First-principles data

PtF6·CH3CH(CH3)OH adduct preceding gas-phase protolysis to Pt(CH3CH(CH3)O)F5 and HF, multiplicity = 3 by ωB97X-D3(BJ) -> Pt-F distance (bond that the reaction breaks) 2.02 Å, Pt-F Mayer bond order (bond that the reaction breaks) 0.44, H-O distance (bond that the reaction breaks) 1.17 Å, H-O Mayer bond order (bond that the reaction breaks) 0.57, Pt-O distance (bond that the reaction forms) 3.67 Å, Pt-O Mayer bond order (bond that the reaction forms) 0.00
gas-phase ligand-exchange reaction PtH2F4 + SiH4 → PtH3F3 + SiH3F by ωB97X-D3(BJ) -> Pt-F distance (reacting bond in the first reactant) 2.10 Å, Pt-F Mayer bond order (reacting bond in the first reactant) 0.38, Hirshfeld charge on the Pt in the first reactant 0.69 e, Si-H distance (reacting bond in the second reactant) 1.48 Å, Si-H Mayer bond order (reacting bond in the second reactant) 0.96, Hirshfeld charge on the Si in the second reactant 0.29 e